compound; case; method; remark; ¹¹⁵In C_Q [MHz]
a-InGaZnO4 at a low density of 4.75 g/cm³; "In atom (bonded to 4 O; to 5 O without the defect; 3.25 Å from the defect) at an O vacancy (charge +2; the missing O was bonded to 2 In and 1 Ga; nearest metals In at 2.2 Å, Ga at 2.3 Å, Zn at 2.8 Å and In at 3.3 Å)"; LAK on r2SCAN geometries; "such values missed their lab check, which had only other elements; a learned potential made the glass; includes a lasting rearrangement of the glass"; 219